First-principles data

HSE12s gives CoPdSi in P4/nmm a D(E) averaged from about 0.4 eV below to about 0.4 eV above E_F of 0.363 states/eV per atom.